Calculations on monoclinic CaCuVTe3 (space group P2_1/m, no. 11) with r2SCAN+rVV10 yield a vibrational free energy (50 K) of 22 meV/atom, a vibrational free energy (100 K) of 16 meV/atom, a vibrational free energy (200 K) of -10 meV/atom, a vibrational free energy (298 K) of -47 meV/atom, a vibrational free energy (600 K) of -206 meV/atom and a vibrational free energy (1000 K) of -476 meV/atom.
Calculations on BaBi3Fe3TiO12 (space group R3) with r2SCAN+U yield a vibrational free energy (50 K) of 56 meV/atom, a vibrational free energy (100 K) of 54 meV/atom, a vibrational free energy (200 K) of 42 meV/atom, a vibrational free energy (298 K) of 22 meV/atom, a vibrational free energy (600 K) of -77 meV/atom and a vibrational free energy (1000 K) of -266 meV/atom.
With DFT (r2SCAN), we obtain for tetragonal Hf2Hg (space group I4/mmm, no. 139) a vibrational free energy (50 K) of 17 meV/atom, a vibrational free energy (100 K) of 9 meV/atom, a vibrational free energy (200 K) of -21 meV/atom, a vibrational free energy (298 K) of -63 meV/atom, a vibrational free energy (600 K) of -237 meV/atom and a vibrational free energy (1000 K) of -527 meV/atom.
With r2SCAN+rVV10, we obtain for rhombohedral ordered Ga0.8Al0.2Sb (space group R3m, no. 160) a vibrational free energy (50 K) of 28 meV/atom, a vibrational free energy (100 K) of 23 meV/atom, a vibrational free energy (200 K) of 1 meV/atom, a vibrational free energy (298 K) of -33 meV/atom, a vibrational free energy (600 K) of -178 meV/atom and a vibrational free energy (1000 K) of -430 meV/atom.
Calculations on CoGe(BO3)2 (space group R-3) with r2SCAN+U yield a vibrational free energy (50 K) of 105 meV/atom, a vibrational free energy (100 K) of 104 meV/atom, a vibrational free energy (200 K) of 100 meV/atom, a vibrational free energy (298 K) of 90 meV/atom, a vibrational free energy (600 K) of 31 meV/atom and a vibrational free energy (1000 K) of -98 meV/atom.
Calculations on tetragonal Sr4BiSbO (space group I4mm, no. 107) with r2SCAN+rVV10 yield a vibrational free energy (50 K) of 23 meV/atom, a vibrational free energy (100 K) of 16 meV/atom, a vibrational free energy (200 K) of -10 meV/atom, a vibrational free energy (298 K) of -48 meV/atom, a vibrational free energy (600 K) of -207 meV/atom and a vibrational free energy (1000 K) of -478 meV/atom.
With DFT (r2SCAN), we obtain for tetragonal Nb2FeNiSn2 (space group I-42d, no. 122) a vibrational free energy (50 K) of 36 meV/atom, a vibrational free energy (100 K) of 33 meV/atom, a vibrational free energy (200 K) of 18 meV/atom, a vibrational free energy (298 K) of -8 meV/atom, a vibrational free energy (600 K) of -128 meV/atom and a vibrational free energy (1000 K) of -348 meV/atom.
With DFT (r2SCAN), we obtain for monoclinic scandium sesquiselenide (Sc2Se3) (space group C2/m, no. 12) a vibrational free energy (50 K) of 30 meV/atom, a vibrational free energy (100 K) of 26 meV/atom, a vibrational free energy (200 K) of 8 meV/atom, a vibrational free energy (298 K) of -22 meV/atom, a vibrational free energy (600 K) of -157 meV/atom and a vibrational free energy (1000 K) of -395 meV/atom.
With DFT (r2SCAN), we obtain for GaSb3(PO4)6 (space group R3) a vibrational free energy (50 K) of 96 meV/atom, a vibrational free energy (100 K) of 95 meV/atom, a vibrational free energy (200 K) of 88 meV/atom, a vibrational free energy (298 K) of 75 meV/atom, a vibrational free energy (600 K) of 5 meV/atom and a vibrational free energy (1000 K) of -138 meV/atom.
Calculations on Sn2Se3 (space group Cc) with r2SCAN+rVV10 yield a vibrational free energy (50 K) of 20 meV/atom, a vibrational free energy (100 K) of 12 meV/atom, a vibrational free energy (200 K) of -17 meV/atom, a vibrational free energy (298 K) of -58 meV/atom, a vibrational free energy (600 K) of -228 meV/atom and a vibrational free energy (1000 K) of -513 meV/atom.
With DFT (r2SCAN), we obtain for SrMo2O4(AsO4)2 (space group P21/c) a vibrational free energy (50 K) of 75 meV/atom, a vibrational free energy (100 K) of 73 meV/atom, a vibrational free energy (200 K) of 63 meV/atom, a vibrational free energy (298 K) of 46 meV/atom, a vibrational free energy (600 K) of -40 meV/atom and a vibrational free energy (1000 K) of -208 meV/atom.
With DFT (r2SCAN), we obtain for tetragonal CZGeSe (Cu2ZnGeSe4) (space group I-4, no. 82) a vibrational free energy (50 K) of 27 meV/atom, a vibrational free energy (100 K) of 23 meV/atom, a vibrational free energy (200 K) of 1 meV/atom, a vibrational free energy (298 K) of -32 meV/atom, a vibrational free energy (600 K) of -176 meV/atom and a vibrational free energy (1000 K) of -426 meV/atom.
With r2SCAN+rVV10, we obtain for orthorhombic Si2Se (space group Cmcm, no. 63) a vibrational free energy (50 K) of 51 meV/atom, a vibrational free energy (100 K) of 48 meV/atom, a vibrational free energy (200 K) of 34 meV/atom, a vibrational free energy (298 K) of 11 meV/atom, a vibrational free energy (600 K) of -97 meV/atom and a vibrational free energy (1000 K) of -297 meV/atom.
With DFT (r2SCAN), we obtain for monoclinic BaZn2 (space group C2/c, no. 15) a vibrational free energy (50 K) of 15 meV/atom, a vibrational free energy (100 K) of 6 meV/atom, a vibrational free energy (200 K) of -26 meV/atom, a vibrational free energy (298 K) of -71 meV/atom, a vibrational free energy (600 K) of -252 meV/atom and a vibrational free energy (1000 K) of -553 meV/atom.
With DFT (r2SCAN), we obtain for Li4(BH4)(NH2)3 (space group I213) a vibrational free energy (50 K) of 187 meV/atom, a vibrational free energy (100 K) of 186 meV/atom, a vibrational free energy (200 K) of 182 meV/atom, a vibrational free energy (298 K) of 172 meV/atom, a vibrational free energy (600 K) of 118 meV/atom and a vibrational free energy (1000 K) of 5 meV/atom.
Calculations on tetragonal CaCoFeF6 (space group P4_2nm, no. 102) with r2SCAN+U yield a vibrational free energy (50 K) of 47 meV/atom, a vibrational free energy (100 K) of 45 meV/atom, a vibrational free energy (200 K) of 32 meV/atom, a vibrational free energy (298 K) of 10 meV/atom, a vibrational free energy (600 K) of -97 meV/atom and a vibrational free energy (1000 K) of -297 meV/atom.
With DFT (r2SCAN), we obtain for trigonal Na2PtC2 (space group P-3m1, no. 164) a vibrational free energy (50 K) of 63 meV/atom, a vibrational free energy (100 K) of 60 meV/atom, a vibrational free energy (200 K) of 43 meV/atom, a vibrational free energy (298 K) of 18 meV/atom, a vibrational free energy (600 K) of -98 meV/atom and a vibrational free energy (1000 K) of -306 meV/atom.
With r2SCAN+rVV10, we obtain for monoclinic strontium selenite (SrSeO3) (space group P2_1/c, no. 14) a vibrational free energy (50 K) of 59 meV/atom, a vibrational free energy (100 K) of 56 meV/atom, a vibrational free energy (200 K) of 42 meV/atom, a vibrational free energy (298 K) of 20 meV/atom, a vibrational free energy (600 K) of -85 meV/atom and a vibrational free energy (1000 K) of -279 meV/atom.
With DFT (r2SCAN), we obtain for tetragonal Sc4Ge2O (space group I4/mmm, no. 139) a vibrational free energy (50 K) of 39 meV/atom, a vibrational free energy (100 K) of 36 meV/atom, a vibrational free energy (200 K) of 20 meV/atom, a vibrational free energy (298 K) of -6 meV/atom, a vibrational free energy (600 K) of -128 meV/atom and a vibrational free energy (1000 K) of -347 meV/atom.
Calculations on monoclinic Ba6Te3Se2S (space group C2/m, no. 12) with r2SCAN+rVV10 yield a vibrational free energy (50 K) of 16 meV/atom, a vibrational free energy (100 K) of 8 meV/atom, a vibrational free energy (200 K) of -22 meV/atom, a vibrational free energy (298 K) of -65 meV/atom, a vibrational free energy (600 K) of -241 meV/atom and a vibrational free energy (1000 K) of -534 meV/atom.
Calculations on rhombohedral CsGeCl3 (space group R3m) with r2SCAN+rVV10 yield a vibrational free energy (50 K) of 19 meV/atom, a vibrational free energy (100 K) of 10 meV/atom, a vibrational free energy (200 K) of -21 meV/atom, a vibrational free energy (298 K) of -64 meV/atom, a vibrational free energy (600 K) of -240 meV/atom and a vibrational free energy (1000 K) of -533 meV/atom.
Calculations on hexagonal dirubidium hexafluoromanganate (Rb2MnF6) (space group P6_3mc, no. 186) with r2SCAN+U yield a vibrational free energy (50 K) of 48 meV/atom, a vibrational free energy (100 K) of 44 meV/atom, a vibrational free energy (200 K) of 27 meV/atom, a vibrational free energy (298 K) of 1 meV/atom, a vibrational free energy (600 K) of -119 meV/atom and a vibrational free energy (1000 K) of -334 meV/atom.
Calculations on orthorhombic dimolybdenum pentoxide (Mo2O5) (space group Pmmn, no. 59) with r2SCAN+U+rVV10 yield a vibrational free energy (50 K) of 74 meV/atom, a vibrational free energy (100 K) of 73 meV/atom, a vibrational free energy (200 K) of 65 meV/atom, a vibrational free energy (298 K) of 49 meV/atom, a vibrational free energy (600 K) of -32 meV/atom and a vibrational free energy (1000 K) of -194 meV/atom.
With DFT (r2SCAN), we obtain for hexagonal MnV3S8 (space group P6_3mc, no. 186) a vibrational free energy (50 K) of 43 meV/atom, a vibrational free energy (100 K) of 41 meV/atom, a vibrational free energy (200 K) of 29 meV/atom, a vibrational free energy (298 K) of 7 meV/atom, a vibrational free energy (600 K) of -102 meV/atom and a vibrational free energy (1000 K) of -304 meV/atom.
Calculations on monoclinic CuC10N3H9Cl2 (space group C2, no. 5) with r2SCAN+rVV10 yield a vibrational free energy (50 K) of 197 meV/atom, a vibrational free energy (100 K) of 195 meV/atom, a vibrational free energy (200 K) of 189 meV/atom, a vibrational free energy (298 K) of 179 meV/atom, a vibrational free energy (600 K) of 127 meV/atom and a vibrational free energy (1000 K) of 21 meV/atom.
With DFT (r2SCAN), we obtain for rhombohedral ScAl(BO3)2 (space group R-3, no. 148) a vibrational free energy (50 K) of 107 meV/atom, a vibrational free energy (100 K) of 107 meV/atom, a vibrational free energy (200 K) of 103 meV/atom, a vibrational free energy (298 K) of 94 meV/atom, a vibrational free energy (600 K) of 38 meV/atom and a vibrational free energy (1000 K) of -86 meV/atom.
With DFT (r2SCAN), we obtain for CuAu-type In0.5Ga0.5P a vibrational free energy (50 K) of 41 meV/atom, a vibrational free energy (100 K) of 38 meV/atom, a vibrational free energy (200 K) of 23 meV/atom, a vibrational free energy (298 K) of -3 meV/atom, a vibrational free energy (600 K) of -121 meV/atom and a vibrational free energy (1000 K) of -336 meV/atom.
With DFT (r2SCAN), we obtain for monoclinic ordered Ga0.75Al0.25N (space group Cm, no. 8) a vibrational free energy (50 K) of 83 meV/atom, a vibrational free energy (100 K) of 83 meV/atom, a vibrational free energy (200 K) of 77 meV/atom, a vibrational free energy (298 K) of 65 meV/atom, a vibrational free energy (600 K) of -4 meV/atom and a vibrational free energy (1000 K) of -148 meV/atom.
With DFT (r2SCAN), we obtain for cubic Ti7VN8 (space group Fm-3m, no. 225) a vibrational free energy (50 K) of 73 meV/atom, a vibrational free energy (100 K) of 73 meV/atom, a vibrational free energy (200 K) of 67 meV/atom, a vibrational free energy (298 K) of 55 meV/atom, a vibrational free energy (600 K) of -18 meV/atom and a vibrational free energy (1000 K) of -169 meV/atom.
With DFT (r2SCAN), we obtain for trigonal AlSiCN (space group P3m1, no. 156) a vibrational free energy (50 K) of 105 meV/atom, a vibrational free energy (100 K) of 105 meV/atom, a vibrational free energy (200 K) of 102 meV/atom, a vibrational free energy (298 K) of 95 meV/atom, a vibrational free energy (600 K) of 46 meV/atom and a vibrational free energy (1000 K) of -69 meV/atom.
With r2SCAN+rVV10, we obtain for CuPt-ordered InGaAs2 (space group R3m) a vibrational free energy (50 K) of 29 meV/atom, a vibrational free energy (100 K) of 24 meV/atom, a vibrational free energy (200 K) of 3 meV/atom, a vibrational free energy (298 K) of -29 meV/atom, a vibrational free energy (600 K) of -171 meV/atom and a vibrational free energy (1000 K) of -418 meV/atom.
Calculations on Rb2CuBr2Cl2 (space group Cmce) with r2SCAN+rVV10 yield a vibrational free energy (50 K) of 20 meV/atom, a vibrational free energy (100 K) of 12 meV/atom, a vibrational free energy (200 K) of -17 meV/atom, a vibrational free energy (298 K) of -57 meV/atom, a vibrational free energy (600 K) of -225 meV/atom and a vibrational free energy (1000 K) of -509 meV/atom.